Computed values

[DFT-LDA] ScPd2Ni in P4/mmm, no spin: density of states within about 0.4 eV of the Fermi energy = 0.968 states/eV per atom
[SOGGA] trigonal RuNi4Al5 in P3m1, #156, under 2 GPa pressure: density of states within about 0.2 eV of the Fermi energy = 0.666 states/eV per atom
[r2SCAN+rVV10] rhombohedral Sn2GeS6 in R-3, #148: volume = 21.9 Å^3/atom
[HISS] HfNbW2Si2 in Amm2: volume = 15.9 Å^3/atom
[r2SCAN+SOC] trigonal Pr2O2S in P-3m1, #164: net spin moment = 0.79 μ_B/atom
[r²SCAN] BaSrCl4 in P4/mmm, +1.6% biaxial strain in the (110) plane (remark: doubtful): electron effective mass m* = 0.54 mₑ
[PET-MAD-S 1.6+D3(BJ) (machine-learned potential)] hexagonal Sr6Ca6SnSi5 in P-6, #174, (0001)-plane biaxial strain: +0.75%: elastic strain energy = 0.848 meV per atom, avg. in-plane stress (+ = tension) = 0.584 GPa
[GGA-PBEsol] trigonal ordered Ga0.5Al0.5As in P3m1, #156: formation enthalpy = -0.36 eV atom⁻¹
[r2SCAN+D3(BJ)] SrPbCl6 in R-3m: volume = 34.2 Å^3/atom
[GGA-PBEsol] tetragonal CeCoSi in P4/nmm, #129, uniaxial [001] strain of +0.75% (remark: doubtful): density of states within about 0.2 eV of the Fermi energy = 1.623 states/eV per atom
[M06-SX] hexagonal Ni2In in P63/mmc, #194: density of states within about 0.2 eV of the Fermi energy = 0.317 states/eV per atom
[PET-OMAD-S (machine-learned potential)] tetragonal Sr4Au3Sb in I4/mmm, #139, (001)-plane biaxial strain: +2%: elastic strain energy = 5.443 meV per atom, avg. in-plane stress (+ = tension) = 1.553 GPa
[OFR2] tetragonal Cu2HgSiS4 in I-42m, #121, under 2 GPa pressure: calculated smallest direct gap = 0.574 eV
[HSE] tetragonal ordered Ba0.5Ca0.5PdSi in P4mm, #99 (remark: doubtful: it includes the strain energy of another functional's geometry): formation enthalpy = -0.68 eV atom⁻¹
[r²SCAN] monoclinic MoFe3B4 in Cc, #9: formation enthalpy = -0.25 eV atom⁻¹
[PBEsol+D3] monoclinic ordered GaTe0.25Se0.75 in Cm, #8: harmonic average of the effective mass of holes over crystal directions = 0.318 mₑ
[WC] orthorhombic ZrRhPdCo in Pmmm, #47: density of states within about 0.2 eV of the Fermi energy = 0.885 states/eV per atom, average v_F = 2.862 10⁵ m/s, DOS spin polarization near E_F = -65.95 %, largest atomic spin magnetic moment = 1.427 μ_B
[MACE-MPA-0 (machine-learned potential)] tetragonal Tl2IrBr5 in P4/mmm, #123: formation enthalpy = -0.68 eV atom⁻¹
[GGA-PBEsol] tetragonal SrTa7O9 in P4/mmm, #123: volume = 12.5 Å^3/atom
[HSE] orthorhombic ordered K2CuAs0.5Sb0.5 in Amm2, #38, uniaxial [100] strain of -3%: calculated smallest direct gap = 2.007 eV, harmonic average of the effective mass of holes over crystal directions = 1.466 mₑ
[PET-MAD-S 1.6 (machine-learned potential)] monoclinic Ba2SnTe5 in Cm, #8: formation enthalpy = -1.09 eV atom⁻¹
[PBEsol+DMFT] trigonal Hf2TiSiC4 in P3m1, #156, P3m1 ordered phase, 40% dissimilar pairs: largest paramagnetic-state d-shell local moment at long times = 0.000 μ_B, max. d-shell μ_inst = 1.473 μ_B
[HLE17] W2V2S5Te3 in P3m1, on the lattice of W2Mo2S5Te3: density of states within about 0.4 eV of the Fermi energy = 0.270 states/eV per atom, DOS spin polarization near E_F = 44.37 %, largest atomic spin magnetic moment = 1.888 μ_B
[PET-OMat-S (machine-learned potential)] NbRh6Ga in P4/mmm: bulk modulus = 224 GPa